Simulation summary

[HSE06] rhombohedral KSr9Cu9P9 (space group R3m): computed band gap Eg = 0.00 eV
[HSE06] orthorhombic gadolinium scandate (space group Pnma): computed band gap Eg = 6.18 eV
[HSE06] orthorhombic Sc2TeS2 (space group Fdd2): computed band gap Eg = 1.30 eV
[HSE06] trigonal Ca7Cd2Se3S6 (space group P-3m1): computed band gap Eg = 2.04 eV
[HSE06] triclinic Lu3As5O12 (space group P1): computed band gap Eg = 5.01 eV
[HSE06] monoclinic LiMg7Hg7TcSe8S8 (space group Pm): computed band gap Eg = 0.94 eV
[HSE06] tetragonal Li2MgF4 (space group P4_122): computed band gap Eg = 10.12 eV
[r²SCAN] triclinic SrLa8Zr7N16 (space group P1): computed band gap Eg = 0.00 eV
[HSE06] monoclinic Na2Si7As6 (space group C2/m): computed band gap Eg = 1.14 eV
[HSEsol] monoclinic Hf2Ti9SbO24 (space group P2): computed band gap Eg = 1.65 eV
[HSE06] monoclinic Li4Sr3Si2N6 (space group C2/m): computed band gap Eg = 3.10 eV
[HSE06] SnIr2TeSe2 (space group P21): computed band gap Eg = 0.00 eV
[HSE06+D3] tetragonal silicon diselenide (space group P4_2/nmc): computed band gap Eg = 1.80 eV; vs expt.: SiSe2 (phase not stated): band gap = 2.4 eV
[r²SCAN] CrHf2N4 (space group Fd-3m): computed band gap Eg = 0.23 eV
[HSE06] monoclinic zinc tungstate: computed band gap Eg = 4.40 eV
[r²SCAN] orthorhombic MnFe6Ga6 (space group Immm): computed band gap Eg = 0.00 eV